| Crystal | System | Functional | Remark | ⁶⁷Zn quadrupolar coupling constant C_Q [MHz] | Asymmetry ηQ of the quadrupole coupling tensor |
|---|---|---|---|---|---|
| reduced-density amorphous InGaZnO4 (ρ = 5.24 g cm⁻³) | Zn atom (neighbours O at 1.86 and 1.99 Å; H at 1.63 and 1.87 Å; nearest metal Zn at 2.84 Å; 1.63 Å from the defect) at an O vacancy holding two H (charge 0; as two H on metals; the missing O was bonded to 2 Ga and 1 Zn; nearest metals Zn at 1.7 Å, Ga at 2.0 Å, Ga at 2.7 Å, Zn at 2.8 Å and Zn at 3.5 Å) | r2SCAN | such values missed their lab check; a learned potential made the glass; includes a lasting rearrangement of the glass | 34.1 | 0.59 |